First-principles data

With binary-encounter-Bethe (BEB) theory on G0W0 levels//ωB97X-D3(BJ), we obtain for gaseous WF5(NHtBu) (name: (tert-butylamido)pentafluorotungsten) (remark: not checked against measurements) an electron-impact total ionization cross section (TICS) at 100 eV of 22.7 Å², an electron-impact total ionization cross section (TICS) at 200 eV of 19.5 Å², an electron-impact total ionization cross section (TICS) at 500 eV of 12.3 Å² and an electron-impact total ionization cross section (TICS) at 1000 eV of 7.65 Å². Calculations on gaseous HfCl4(PH3) (name: tetrachloro(phosphine)hafnium) with binary-encounter-Bethe (BEB) theory on G0W0 levels//ωB97X-D3(BJ) (remark: not checked against measurements) yield an electron-impact total ionization cross section (TICS) at 100 eV of 21.5 Å², an electron-impact total ionization cross section (TICS) at 200 eV of 16.4 Å², an electron-impact total ionization cross section (TICS) at 500 eV of 9.33 Å² and an electron-impact total ionization cross section (TICS) at 1000 eV of 5.58 Å². Calculations on gaseous TeCl4 (name: tellurium tetrachloride) with binary-encounter-Bethe (BEB) theory on G0W0 levels//ωB97X-D3(BJ) (remark: not checked against measurements) yield an electron-impact total ionization cross section (TICS) at 100 eV of 17.4 Å², an electron-impact total ionization cross section (TICS) at 200 eV of 13.2 Å², an electron-impact total ionization cross section (TICS) at 500 eV of 7.44 Å² and an electron-impact total ionization cross section (TICS) at 1000 eV of 4.43 Å². Calculations on gaseous ClCO (name: chloroformyl radical) with binary-encounter-Bethe (BEB) theory on G0W0 levels//ωB97X-D3(BJ) (remark: not checked against measurements) yield an electron-impact total ionization cross section (TICS) at 100 eV of 6.12 Å², an electron-impact total ionization cross section (TICS) at 200 eV of 5.01 Å², an electron-impact total ionization cross section (TICS) at 500 eV of 3.01 Å² and an electron-impact total ionization cross section (TICS) at 1000 eV of 1.84 Å². Calculations on gaseous GeH2Br2 (name: dibromogermane) with binary-encounter-Bethe (BEB) theory on G0W0 levels//ωB97X-D3(BJ) (remark: not checked against measurements) yield an electron-impact total ionization cross section (TICS) at 100 eV of 11.7 Å², an electron-impact total ionization cross section (TICS) at 200 eV of 8.62 Å², an electron-impact total ionization cross section (TICS) at 500 eV of 4.77 Å² and an electron-impact total ionization cross section (TICS) at 1000 eV of 2.82 Å².